Simulation summary

Pd3Au3Ga2 in P-62m, Ni substituting for Pd, 1 in 9; r²SCAN+rVV10; substitution energy 0.75 eV
CuBaSeF in P4/nmm, No. 129, substitutional S on the F site, 1 in every 8 substituted; SevenNet-l3i5+D3(BJ) (machine-learned potential); substitution energy 4.77 eV
HgCu₂GeSSe₃ in Cm, No. 8, substitutional Ag on the Cu site, 1 in every 8 substituted; optB88-vdW (remark: doubtful: it includes the strain energy of another functional's geometry); substitution energy 0.26 eV
AuBaGe in P2₁3, No. 198, substitutional Sb on the Ge site, 1 in every 8 substituted; MS-B86bl (remark: doubtful: it includes the strain energy of another functional's geometry); substitution energy -0.33 eV
Al₂GaBAs₄ in R3m, No. 160, substitutional Sn on the Ga site, 1 in every 4 substituted; DFT-PBEsol (remark: doubtful); substitution energy 1.45 eV
Ni₄La₂GeSb₃ in P4̄m2, No. 115, substitutional As on the Sb site (4-fold site), 1 in every 12 substituted; r²SCAN+rVV10; substitution energy -0.56 eV
WBa₂O₅ in Pnma, No. 62, substitutional Ag on the W site, 1 in every 4 substituted; optB88-vdW (remark: doubtful: it includes the strain energy of another functional's geometry); substitution energy 12.56 eV
MoW₂Ge₃Si₃ in Fmm2, No. 42, substitutional Al on the Si site (next to 1 Ge, 4 Mo, 4 Si and 1 W), 1 in every 12 substituted; DFT-HSE06; substitution energy 0.11 eV
Zr₄Sr₄O₁₁ in P1, No. 1, substitutional Ta on the Zr site (site 4 of 4), 1 in every 8 substituted; SevenNet-0+D3(BJ) (machine-learned potential); substitution energy 1.71 eV
La₃NOS₂ in C2/m, No. 12, substitutional Cl on the S site (6-fold site), 1 in every 8 substituted; vdW-DF3-opt2 (remark: doubtful: it includes the strain energy of another functional's geometry); substitution energy 0.41 eV
GaRhRuZr in F4̄3m, No. 216, substitutional Ti on the Zr site, 1 in every 8 substituted; DFT-r2SCAN; substitution energy -0.13 eV
Nb3CN2 in R32, Sb substituting for Nb (site 1 of 2), 1 in 24; PET-OMat-S (machine-learned potential); substitution energy 5.55 eV
Ba3NiO4 in R-3c, N substituting for O (next to 6 Ba), 1 in 16; r²SCAN+rVV10 (remark: doubtful: it includes the strain energy of another functional's geometry); substitution energy 5.43 eV
ZnRh₃La₂P₄ in P4̄m2, No. 115, substitutional Mg on the Zn site, 1 in every 4 substituted; DFT-HSE06; substitution energy -0.51 eV
PdPt₄La in P6̄m2, No. 187, substitutional Li on the Pd site, 1 in every 6 substituted; SG4 (remark: doubtful: it includes the strain energy of another functional's geometry); substitution energy -0.23 eV
Si₅C in P2/m, No. 10, substitutional As on the C site, 1 in every 4 substituted; DFT-r2SCAN; substitution energy -1.30 eV
Zn₂CuAu in Pmmn, No. 59, substitutional Co on the Cu site, 1 in every 8 substituted; r²SCAN+rVV10 (remark: doubtful: it includes the strain energy of another functional's geometry); substitution energy 0.36 eV
ordered Sn₀.₃₇₅Ge₀.₃₇₅Si₀.₂₅ in Pm, No. 6, substitutional In on the Sn site (next to 3 Ge and 1 Sn), 1 in every 12 substituted; DFT-HSE06 (remark: doubtful: it includes the strain energy of another functional's geometry); substitution energy 0.46 eV
GaSe in P-6m2, Li substituting for Se (site 1 of 2), 1 in 16; SevenNet-l3i5+D3(BJ) (machine-learned potential); substitution energy 1.12 eV
2H-CuYO₂, substitutional Ni on the Cu site, 1 in every 8 substituted; DFT-r2SCAN; substitution energy 0.79 eV
CdSiP₂ in I4̄2d, No. 122, substitutional Pd on the Cd site, 1 in every 10 substituted; DFT-r2SCAN; substitution energy 0.66 eV
Rh₅ZrSi in P4/mmm, No. 123, substitutional Ag on the Rh site (11-fold site), 1 in every 20 substituted; r²SCAN+rVV10 (remark: doubtful: it includes the strain energy of another functional's geometry); substitution energy 0.88 eV
La₈As₃P₃N in R3̄m, No. 166, substitutional O on the P site, 1 in every 6 substituted; DFT-r2SCAN; substitution energy -1.69 eV
TaNbMo2S8 in Pmm2, Bi substituting for Nb, 1 in 4; vdW-DF-cx (remark: doubtful: it includes the strain energy of another functional's geometry); substitution energy 4.95 eV